Calculated properties

- Sr8Pd2Au [C2/m]: r2SCAN meta-GGA theoretical E_gap with SO coupling 0.00 eV